Computed values

DFT-r2SCAN predicts that intermetallic Mg5NiPd2In2 in #127 has an enthalpy of formation of -0.3 eV per atom.
r2SCAN+rVV10 gives C30H48O2 in P-1 an enthalpy of formation of -0.2 eV per atom.
DFT-r2SCAN gives TiVPt2 in P4/mmm an enthalpy of formation of -0.8 eV per atom.
DFT-r2SCAN gives Sc3SiN in #127 an enthalpy of formation of -1.2 eV per atom.
r2SCAN+rVV10 predicts that Bi3Y8AsTe4 in #166 has an enthalpy of formation of -1.5 eV per atom.
r2SCAN+rVV10 gives PbMgCdCl6 in P-31c an enthalpy of formation of -1.7 eV per atom.
DFT-r2SCAN predicts that intermetallic Pd2PtAg2 in #166 has an enthalpy of formation of 0.0 eV per atom.
DFT-r2SCAN gives Cr3RhIr4 in I4/mmm an enthalpy of formation of -0.2 eV per atom.
r2SCAN+U+rVV10 predicts that Rb3NaMn2Br8 in P-3m1 has an enthalpy of formation of -1.6 eV per atom.
DFT-r2SCAN gives ordered K1.5Na0.5AgH3 in #164 an enthalpy of formation of -0.2 eV per atom.
r2SCAN+rVV10 gives intermetallic CaBi in #194 an enthalpy of formation of -0.9 eV per atom.
Experiment gives Cu3Al (phase not stated) a formation enthalpy of -16.8 kcal/mol (298 K). DFT-r2SCAN gives intermetallic Cu3Al in #139 an enthalpy of formation of -0.2 eV per atom.
r2SCAN+rVV10 predicts that KSn2I5 in I4/mcm has an enthalpy of formation of -0.8 eV per atom.
DFT-r2SCAN gives the yttrium gold zinc silicide Y2Au4ZnSi3 in #115 an enthalpy of formation of -0.6 eV per atom.
DFT-r2SCAN predicts that CaScAgSn in F-43m has an enthalpy of formation of -0.5 eV per atom.
DFT-r2SCAN gives SrPdTl2 in Cmcm an enthalpy of formation of -0.5 eV per atom.
DFT-r2SCAN predicts that the calcium americium niobium oxide Ca2AmNbO6 in #7 has an enthalpy of formation of -3.2 eV per atom.
DFT-r2SCAN predicts that intermetallic CeAu4Cd2 in #139 has an enthalpy of formation of -0.6 eV per atom.
r2SCAN+U predicts that FeSe3O9 in #9 has an enthalpy of formation of -0.8 eV per atom.
DFT-r2SCAN gives intermetallic Ba2Ir3AuSn4 in #115 an enthalpy of formation of -0.5 eV per atom.
r2SCAN+rVV10 predicts that Bi2Cs3I6Cl3 in #164 has an enthalpy of formation of -1.3 eV per atom.
r2SCAN+rVV10 gives the potassium bismuth chloride KBiCl6 in #1 an enthalpy of formation of -1.2 eV per atom.
DFT-r2SCAN predicts that intermetallic SrCu2Au4 in #139 has an enthalpy of formation of -0.3 eV per atom.
DFT-r2SCAN gives Rh7Ir4Pt in P-1 an enthalpy of formation of 0.0 eV per atom.